DFT results

formula; system; method; remark; ¹¹⁵In hyperfine tensor average (Axx + Ayy + Azz)/3 [MHz]; principal value of A(¹¹⁵In) with the smallest magnitude [MHz]; A_mid(¹¹⁵In) (hyperfine principal value of intermediate magnitude) [MHz]; strongest principal hyperfine coupling to the indium-115 nucleus [MHz]
amorphous InGaZnO4 cooled from the melt at 270 K/ps; "In atom (neighbours O at 2.07, 2.10, 2.13, 2.13 and 2.17 Å; nearest metal Ga at 3.10 Å; 5.12 Å from the defect) at an O vacancy holding one H (charge 0; as H on metal; the missing O was bonded to 1 In, 1 Ga and 2 Zn; nearest metals Ga at 1.8 Å, Zn at 1.9 Å, Zn at 2.2 Å, In at 2.4 Å and Zn at 3.4 Å)"; DFT (r2SCAN); "not checked against measurements; a learned potential made the glass; it may ionize in a larger cell; this method's Ga and In couplings were 30 to 70% too small in two measured radicals; the isotropic part lacks core polarization; this form is never the stable one in HSE06"; 148; 146; 147; 151